DFT results

DD-RSH-CAM gives Sc on the Si site in zircon-type ZrSiO4 (remark: this charge state isn't settled) a Sc–O nearest-neighbour bond length for charge +3 of 1.89 Å, a magnitude of the Sc displacement from its lattice site for defect charge +3 of 1.73 Å, a Sc–O nearest-neighbour bond length for charge +2 of 1.88 Å, a magnitude of the Sc displacement from its lattice site for defect charge +2 of 1.42 Å, a Sc–O nearest-neighbour bond length for charge -1 of 1.89 Å and a magnitude of the Sc displacement from its lattice site for defect charge -1 of 0.00 Å.
DD-RSH-CAM predicts that Sc on the Nb site in ferroelectric LiNbO3 [R3c] (remark: this charge state isn't settled) has a Sc–O nearest-neighbour bond length for charge +4 of 1.91 Å, a magnitude of the Sc displacement from its lattice site for defect charge +4 of 0.57 Å, a Sc–O nearest-neighbour bond length for charge +2 of 1.94 Å, a magnitude of the Sc displacement from its lattice site for defect charge +2 of 0.63 Å, a Sc–O nearest-neighbour bond length for charge +1 of 1.94 Å and a magnitude of the Sc displacement from its lattice site for defect charge +1 of 0.57 Å.
DD-RSH-CAM gives Sc on Al's site in rhombohedral LaAlO3 [R-3c] (remark: this charge state isn't settled) a Sc–O nearest-neighbour bond length for charge +2 of 1.90 Å, a magnitude of the Sc displacement from its lattice site for defect charge +2 of 0.20 Å, a Sc–O nearest-neighbour bond length for charge +1 of 2.01 Å, a magnitude of the Sc displacement from its lattice site for defect charge +1 of 0.02 Å, a Sc–O nearest-neighbour bond length for charge 0 of 2.02 Å and a magnitude of the Sc displacement from its lattice site for defect charge 0 of 0.00 Å.